[r2SCAN+U] Cu2NiO4 in P-1, No. 2: total magnetic moment per atom = 0.00 μB per atom
[r2SCAN meta-GGA] Ni3Pb2S2 in I2_13, No. 199: ΔHf = -0.37 eV per atom
[r2SCAN meta-GGA] KYb(CO3)2 in R-3, No. 148: ΔHf = -2.19 eV per atom
[r2SCAN meta-GGA] W3B in Pnma, No. 62, without spin polarization: mass density = 17.55 g cm⁻³, energy of cohesion = 7.62 eV per atom, N(EF) = 0.46 per eV per atom
[r2SCAN+rVV10] MgAlSbSe in Pmn2_1, No. 31: total magnetic moment per atom = 0.00 μB per atom
[r2SCAN meta-GGA] VBeSi in Pnma, No. 62: bulk modulus B = 171 GPa
[r2SCAN meta-GGA] NiMnSe2 in Pmma, No. 51: volume = 17.9 Å³/atom
[r2SCAN meta-GGA] Lu2MnPd2 in P4/mbm, No. 127: maximum local magnetic moment = 4.22 μB, magnetisation μ0M = 0.00 T, Fermi-level spin polarization magnitude = 0.0 %, E(lowest non-FM order) − E(FM) = -87.7 meV per magnetic atom